| Crystal | Space group | Case | Theory | Remark | Surface energy [J/m^2] |
|---|---|---|---|---|---|
| tetragonal MgPt5Ag2 | I4/mmm | (100) slab, 9.8 Å film | WC | doubtful: it includes the strain energy of another functional's geometry | 1.98 |
| monoclinic Ti5O2 | C2/c | (001) slab, 10.7 Å film | LDA | doubtful: it includes the strain energy of another functional's geometry | 2.38 |
| monoclinic RhCu5 | C2/m | (010) slab, 5.4 Å film | GAM | doubtful: it includes the strain energy of another functional's geometry | 1.56 |
| tetragonal SrMg2InGe | I4mm | (100) slab, 4.5 Å film | LDA | doubtful: it includes the strain energy of another functional's geometry | 0.95 |
| tetragonal VRu3Ge2 | P4/mmm | (101) slab, 11.3 Å film | PBEsol | - | 2.26 |
| orthorhombic Cs2PdBi2 | Cmcm | (010) slab, 22.7 Å film | PBEsol | - | 0.13 |
| orthorhombic Ti2Pt3 | Cmcm | (001) slab, 6.9 Å film | r2SCAN | - | 1.64 |
| tetragonal ScNi2P2 | I4/mmm | (100) slab, 3.7 Å film | HSE03 | doubtful: it includes the strain energy of another functional's geometry | 1.64 |
| SrMg4 | I4/m | (110) surface, 10.2 Å film | r2SCAN | - | 0.70 |
| monoclinic strontium titanium oxide | P21/m | (100) slab, 16.1 Å film | SevenNet-l3i5 (machine-learned potential) | - | 0.88 |
| monoclinic Zr2RhAu6 | C2/m | (001) slab, 12.5 Å film | PET-OMat-S (machine-learned potential) | - | 1.43 |
| tetragonal RuIr4 | I4/m | (100) slab, 12.1 Å film | PET-OMAD-S (machine-learned potential) | - | 3.47 |
| FeCoNi3 | Cmcm | (001) surface, 3.5 Å film | PBEsol | - | 2.71 |
| monoclinic Sr2HfPbO6 | P21/c | (010) slab, 11.8 Å film | HSE06 | - | 1.13 |
| monoclinic Ti6CoCu5 | C2/m | (001) slab, 6.3 Å film | PBEsol | - | 2.02 |
| monoclinic strontium zirconium oxide | C2/c | (110) slab, 11.1 Å film | r2SCAN | - | 1.67 |
| monoclinic Cd4HgO5 | C2/m | (100) slab, 19.3 Å film | PBEsol | - | 1.34 |
| hexagonal MgAu2Ga | P63/mmc | (10-10) slab, 3.8 Å film | PBEsol | - | 1.31 |
| Mn8Co | I4/mmm | (101) surface, 12.5 Å film | PET-OMat-S (machine-learned potential) | - | 2.69 |
| tetragonal CoPt | P4/nmm | (001) slab, 7.2 Å film | LDA | doubtful: it includes the strain energy of another functional's geometry | 2.38 |
| MgMnAu2 | P4/mmm | (110) surface, 6.8 Å film | HSE06 | doubtful: it includes the strain energy of another functional's geometry | 0.91 |
| tetragonal TaNb2 | I4/mmm | (001) slab, 4.9 Å film | PBEsol | - | 2.50 |
| tetragonal Au4Ag3Al | P4/mmm | (110) slab, 6.3 Å film | EAM (force field) | - | 1.02 |
| hexagonal Pd6Sn2Si | P-62m | (10-10) slab, 18.0 Å film | OFR2 | doubtful: it includes the strain energy of another functional's geometry | 1.35 |